Relaxed structures from a DFT study of the ligand transfer Cl* + Sn(acac)2 → acac* + SnCl(acac), which hands acac to a top Ni atom (originally bonded to 5 Cl) on NiCl2(10-14)

They can include metastable forms and reference structures, such as a clean host or a free molecule. Learned potentials proposed many of the starting structures, and made any amorphous part.

A slab (C10Cl48H14Ni24O4Sn, net moment 48 μB), relaxed in r2SCAN+rVV10 with the first 18 atoms held:
101
Lattice="12.4831 0 0 -4.6805 11.5724 0 0 0 27.5" pbc="T T F"
Cl 9.55 1.821 6
Cl 6.689 3.749 6
Cl 3.828 5.678 6
Cl 0.968 7.607 6
Cl -1.893 9.536 6
Cl 7.73 11.464 6
Cl 4.924 1.132 6.312
Cl 2.064 3.06 6.312
Cl -0.797 4.989 6.312
Cl 8.825 6.918 6.312
Cl 5.965 8.847 6.312
Cl 3.104 10.775 6.312
Ni 7.295 1.563 6.384
Ni 4.435 3.492 6.384
Ni 1.574 5.42 6.384
Ni -1.287 7.349 6.384
Ni 8.336 9.278 6.384
Ni 5.475 11.207 6.384
Ni 4.859 1.048 8.715
Cl 7.226 1.458 8.702
Ni 1.996 2.973 8.73
Cl 4.359 3.385 8.697
Ni -0.855 4.893 8.734
Cl 1.501 5.315 8.7
Cl 6.414 6.435 8.744
Ni 8.769 6.823 8.718
Cl -1.36 7.238 8.699
Cl 3.556 8.362 8.729
Ni 5.911 8.766 8.711
Cl 8.265 9.173 8.703
Cl 0.698 10.292 8.739
Ni 3.051 10.696 8.709
Cl 5.411 11.104 8.704
Cl 2.5 0.646 8.771
Cl -0.347 2.571 8.81
Cl 9.284 4.487 8.78
Cl 4.835 0.982 11.095
Cl 1.99 2.925 11.117
Cl -0.891 4.865 11.127
Cl 4.008 5.944 11.129
Ni 6.373 6.363 11.126
Cl 8.712 6.774 11.097
Cl 1.136 7.879 11.119
Ni 3.496 8.282 11.096
Cl 5.845 8.691 11.108
Cl -1.696 9.824 11.143
Ni 0.654 10.232 11.117
Cl 3.007 10.611 11.1
Ni 2.466 0.594 11.165
Ni -0.368 2.539 11.237
Cl 6.869 4.032 11.156
Ni 9.244 4.431 11.18
Cl 0.096 0.215 11.349
Cl 9.79 2.104 11.356
Ni 3.934 5.829 13.434
Ni 1.051 7.766 13.425
Cl 2.53 0.524 13.541
Ni 6.822 3.911 13.466
Cl 9.132 4.477 13.549
Cl 6.276 6.292 13.55
Cl 3.4 8.181 13.509
Ni -1.754 9.736 13.451
Cl 0.618 10.124 13.537
Cl -0.311 2.556 13.638
Cl 8.488 9.481 13.746
Ni 0.125 0.204 13.772
Cl 7.415 1.732 13.793
Ni 9.789 2.116 13.802
Cl 1.672 5.569 13.804
Cl 4.549 3.66 13.886
Cl -1.182 7.528 13.871
O 10.524 0.221 14.196
H 5.787 9.256 14.331
C 5.408 11.154 15.239
C 5.698 9.693 15.322
H -1.184 4.563 15.613
O 9.654 2.467 15.715
H 6.654 9.548 15.832
H 4.924 9.178 15.89
Cl 0.618 0.207 16.175
H -0.001 5.744 16.198
C 9.425 0.183 16.305
H 1.957 4.452 16.386
C 9.285 1.569 16.519
C -0.658 4.933 16.498
H 4.056 2.043 16.829
C 1.472 3.714 17.008
H 4.1 3.793 17.046
C 0.081 3.8 17.116
H 4.368 11.095 17.074
H -1.426 5.29 17.186
H 7.624 2.369 17.542
C 3.77 2.861 17.498
C 2.289 2.805 17.679
O -0.656 2.945 17.742
C 8.642 2.05 17.788
H 9.181 2.921 18.158
Sn -0.063 1.058 18.422
O 1.876 1.881 18.479
H 4.266 2.694 18.454
H 8.587 1.278 18.555
